First-principles data

HSE06 on r2SCAN geometries gives a Zn atom (bonded to 4 O at 1.98 to 2.12 Å) in amorphous In-Zn-O with In:Zn = 2:1 (sample 6, generated by quenching, no defect introduced) (remark: such values missed their lab check; a learned potential made the glass) a quadrupole coupling C_Q of ⁶⁷Zn of -17.9 MHz.